| Crystal | Case | Functional | Remark | Result |
|---|---|---|---|---|
| a free-standing (011) film of 7 cation layers cut from polar orthorhombic (Pca21) Hf0.5Zr0.5O2 | polar axis c, Hf and Zr in alternate planes, bare | r²SCAN+rVV10 | not checked against measurements; it may have no barrier to the lower form; only metastable | mean cation–anion bond length in cation layer 1 (numbered from the positively polarized face) 2.077 Å; mean cation–anion bond length in cation layer 2 (numbered from the positively polarized face) 2.144 Å; mean cation–anion bond length in cation layer 3 (numbered from the positively polarized face) 2.112 Å; mean cation–anion bond length in cation layer 4 (numbered from the positively polarized face) 2.127 Å; mean cation–anion bond length in cation layer 5 (numbered from the positively polarized face) 2.124 Å; mean cation–anion bond length in cation layer 6 (numbered from the positively polarized face) 2.135 Å |
| free-standing (010) slab of polar orthorhombic (Pca21) ZrO$_2$ with 6 cation layers | ε$_{biaxial}$ = +1.5%, bare slab, polar axis ∥ [001] | r²SCAN+rVV10 | not checked against measurements; it may have no barrier to the lower form; only metastable | bond length averaged over cation layer 1 as counted from each of the two surfaces 2.088 Å; bond length averaged over cation layer 2 as counted from each of the two surfaces 2.157 Å; bond length averaged over cation layer 3 as counted from each of the two surfaces 2.164 Å |
| free-standing (001) slab of polar orthorhombic (Pca21) HfO$_2$ with 8 cation layers | spontaneous polarization along c, positive termination gains 1 F⁻ and negative termination has 1 O swapped for F, both per 26 Å² | r²SCAN+rVV10 | not checked against measurements | mean cation–anion bond length in cation layer 1 (numbered from the positively polarized face) 2.059 Å; mean cation–anion bond length in cation layer 2 (numbered from the positively polarized face) 2.138 Å; mean cation–anion bond length in cation layer 3 (numbered from the positively polarized face) 2.132 Å; mean cation–anion bond length in cation layer 4 (numbered from the positively polarized face) 2.132 Å; mean cation–anion bond length in cation layer 5 (numbered from the positively polarized face) 2.131 Å; mean cation–anion bond length in cation layer 6 (numbered from the positively polarized face) 2.132 Å |